Calculated properties

compound; case; theory; remark; result
gas-phase protolysis Mo(N(CH3)2)4 + CH3OH → Mo(N(CH3)2)3(CH3O) + HN(CH3)2; -; transition-state theory with Eckart tunneling on PW6B95-D3(BJ)//ωB97X-D3(BJ); the same calculation in ωB97M-V missed its lab check on rates; "base-10 logarithm of the limiting high-pressure rate constant k∞ in cm³ molecule⁻¹ s⁻¹ at 100 °C -17.0; base-10 logarithm of the limiting high-pressure rate constant k∞ in cm³ molecule⁻¹ s⁻¹ at 200 °C -16.5; base-10 logarithm of the limiting high-pressure rate constant k∞ in cm³ molecule⁻¹ s⁻¹ at 300 °C -16.0; base-10 logarithm of the limiting high-pressure rate constant k∞ in cm³ molecule⁻¹ s⁻¹ at 400 °C -15.7"
gas-phase silylation Rh(CH2CHCHCH2)Cp + SiH4 → Rh(CH2CHCHCH2)(SiH3) + CpH; -; transition-state theory with Eckart tunneling on PBE0-D3(BJ)//ωB97X-D3(BJ); "not checked against measurements; part of the path wasn't followed, so the barrier may be higher; a far lower saddle may exist; another path may be far faster"; "base-10 logarithm of the limiting high-pressure rate constant k∞ in cm³ molecule⁻¹ s⁻¹ at 100 °C -32.2; base-10 logarithm of the limiting high-pressure rate constant k∞ in cm³ molecule⁻¹ s⁻¹ at 200 °C -26.8; base-10 logarithm of the limiting high-pressure rate constant k∞ in cm³ molecule⁻¹ s⁻¹ at 300 °C -23.4; base-10 logarithm of the limiting high-pressure rate constant k∞ in cm³ molecule⁻¹ s⁻¹ at 400 °C -21.5"
gas-phase abstraction pathway from TiCl4 + CH3 to TiCl3 + CH3Cl; -; transition-state theory with Eckart tunneling on ωB97M-V//ωB97X-D3(BJ); not checked against measurements; "base-10 logarithm of the limiting high-pressure rate constant k∞ in cm³ molecule⁻¹ s⁻¹ at 100 °C -17.7; base-10 logarithm of the limiting high-pressure rate constant k∞ in cm³ molecule⁻¹ s⁻¹ at 200 °C -16.4; base-10 logarithm of the limiting high-pressure rate constant k∞ in cm³ molecule⁻¹ s⁻¹ at 300 °C -15.5; base-10 logarithm of the limiting high-pressure rate constant k∞ in cm³ molecule⁻¹ s⁻¹ at 400 °C -14.9"
the gas-phase silylation MoOCl4 + SiH2Cl2 → MoO(SiHCl2)Cl3 + HCl; -; transition-state theory with Eckart tunneling on PBE0-D3(BJ)//ωB97X-D3(BJ) (ωB97X-V for some structures); not checked against measurements; "base-10 logarithm of the limiting high-pressure rate constant k∞ in cm³ molecule⁻¹ s⁻¹ at 100 °C -30.3; base-10 logarithm of the limiting high-pressure rate constant k∞ in cm³ molecule⁻¹ s⁻¹ at 200 °C -26.9; base-10 logarithm of the limiting high-pressure rate constant k∞ in cm³ molecule⁻¹ s⁻¹ at 300 °C -24.7; base-10 logarithm of the limiting high-pressure rate constant k∞ in cm³ molecule⁻¹ s⁻¹ at 400 °C -23.1"
gas-phase reaction MoOCl4 + Si(OH)(OSiH3)3 → Mo(OSi(OSiH3)3)(OH)Cl4; "second reactant: a molecular model of a lone silanol; surface modeled: silica"; transition-state theory with Eckart tunneling on r2SCAN-D4//ωB97X-D3(BJ) (ωB97X-V for some structures); not checked against measurements; "base-10 logarithm of the limiting high-pressure rate constant k∞ in cm³ molecule⁻¹ s⁻¹ at 100 °C -25.9; base-10 logarithm of the limiting high-pressure rate constant k∞ in cm³ molecule⁻¹ s⁻¹ at 200 °C -24.0; base-10 logarithm of the limiting high-pressure rate constant k∞ in cm³ molecule⁻¹ s⁻¹ at 300 °C -22.8; base-10 logarithm of the limiting high-pressure rate constant k∞ in cm³ molecule⁻¹ s⁻¹ at 400 °C -21.9"
gas-phase abstraction pathway from TiCl4 + SiCl3 to TiCl3 + SiCl4; -; transition-state theory with Eckart tunneling on r2SCAN-D4//ωB97X-D3(BJ); "not checked against measurements; overstated, as the saddle lies below the reactants"; "base-10 logarithm of the limiting high-pressure rate constant k∞ in cm³ molecule⁻¹ s⁻¹ at 100 °C -15.7; base-10 logarithm of the limiting high-pressure rate constant k∞ in cm³ molecule⁻¹ s⁻¹ at 200 °C -15.6; base-10 logarithm of the limiting high-pressure rate constant k∞ in cm³ molecule⁻¹ s⁻¹ at 300 °C -15.5; base-10 logarithm of the limiting high-pressure rate constant k∞ in cm³ molecule⁻¹ s⁻¹ at 400 °C -15.4"
gas-phase reaction of MoCl4 with (CH3)2NNH2 to form Mo(CH3N(CH3)NH)Cl3 by proton transfer and HCl elimination; -; transition-state theory with Eckart tunneling on r2SCAN-D4//ωB97X-D3(BJ); "the same calculation in ωB97M-V missed its lab check on rates; overstated, as the saddle lies below the reactants"; "base-10 logarithm of the limiting high-pressure rate constant k∞ in cm³ molecule⁻¹ s⁻¹ at 100 °C -11.8; base-10 logarithm of the limiting high-pressure rate constant k∞ in cm³ molecule⁻¹ s⁻¹ at 200 °C -12.5; base-10 logarithm of the limiting high-pressure rate constant k∞ in cm³ molecule⁻¹ s⁻¹ at 300 °C -12.9; base-10 logarithm of the limiting high-pressure rate constant k∞ in cm³ molecule⁻¹ s⁻¹ at 400 °C -13.1"
the gas-phase oxidative addition MoCl4 + N2H4 → Mo(NH2)2Cl4; -; transition-state theory with Eckart tunneling on r2SCAN-D4//ωB97X-D3(BJ); "the same calculation in ωB97M-V missed its lab check on rates; needs a change of spin, so may be far slower; may be far slower at low pressure"; "triplet-channel log₁₀[k∞(100 °C)/(cm³ molecule⁻¹ s⁻¹)] -15.5; triplet-channel log₁₀[k∞(200 °C)/(cm³ molecule⁻¹ s⁻¹)] -15.3; triplet-channel log₁₀[k∞(300 °C)/(cm³ molecule⁻¹ s⁻¹)] -15.0; triplet-channel log₁₀[k∞(400 °C)/(cm³ molecule⁻¹ s⁻¹)] -14.8"